DFT results

* Y3Sc2In3N8 (#8), under biaxial strain of +3% in the (010) plane, other dimensions fixed: PBEsol energy relative to the unstrained structure 28.53 meV atom⁻¹, half-trace of the in-plane stress tensor (compression negative) 11.28 GPa
* CoPdNi2 (C2/m), +2% uniaxial strain along [100], other dimensions held: EAM (force field) energy relative to the unstrained structure 3.772 meV atom⁻¹, uniaxial stress σ (positive in tension) 4.817 GPa
* Cd2ZnSSe2 (#8), under biaxial strain of +2% in the (100) plane: r²SCAN energy relative to the unstrained structure 4.506 meV atom⁻¹, half-trace of the in-plane stress tensor (compression negative) 1.486 GPa
* MgZn2O3 (#156), under biaxial strain of -2.4% in the (0001) plane: rigid-ion Morse (force field) energy relative to the unstrained structure 7.905 meV atom⁻¹, half-trace of the in-plane stress tensor (compression negative) -4.669 GPa